With r2SCAN+rVV10//rev-vdW-DF2, we obtain for AlH(acac)(a) → AlH(a) + acac(a) on ruthenium(0001) (acac: acetylacetonate) (remark: the same calculation in rev-vdW-DF2 missed its lab check) an activation barrier from the adsorbed reactant of 1.27 eV.